Simulation summary

When cubic Rb4H3Cl (No. 221) is calculated with PET-OMAD-S (machine-learned potential), the transverse acoustic velocity v_T in polycrystalline form is 1.825 km s⁻¹ and the Debye temperature (elastic) is 192.8 K. We ran DFT-PBEsol on rhombohedral TlInO2 (No. 166) and found that its calculated E_g is 0.65 eV. We ran SevenNet-0 (machine-learned potential) on trigonal LiSrCuF6 (No. 149) (ε = +2.25% along [1-100], all other strain components zero) (remark: without LO-TO splitting) and found that its highest-frequency Γ mode without LO–TO splitting is 431 1/cm. We ran r²SCAN50 on MgMn2Hg2Te5 (Imm2) (remark: not the ground state) and found that its V/N is 33.4 Å³/atom. We ran DFT-HSE06 on orthorhombic TaNb2Cr2Mo (No. 65) (biaxial ε_∥ = -2.4%, (010) plane) and found that its near-Fermi-level density of states (DOS, window half-width ≈ 0.2 eV) is 0.567 states/eV per atom, its total energy per atom referenced to zero strain is 26.14 meV atom⁻¹ and its mean in-plane stress (negative in compression) is -11.80 GPa. We ran DFT-r2SCAN on orthorhombic MgCaO2 (No. 59) and found that its D_calc is 3.446 g/cm^3, its mean nearest-neighbour distance is 2.171 angstrom, its cell parameter a is 3.147 angstrom, its b lattice parameter is 4.609 angstrom, its lattice constant c is 6.404 angstrom and its mean Ca-site bond distance (CN = 6) is 2.338 angstrom. When hexagonal GdCuO2 (No. 194) is calculated with DFT-HSE06, the second-order elastic constant C33 is 260.9 GPa, the second-order elastic constant C44 is 14.47 GPa, the maximum local spin moment is 6.936 μ_B and the Poisson's ratio ν_H in the Hill approximation is 0.366. When monoclinic Cs4H4TeS3 (No. 8) is calculated with DFT-PBEsol, the lowest zone-center optical phonon frequency (negative if imaginary) is 21.29 1/cm.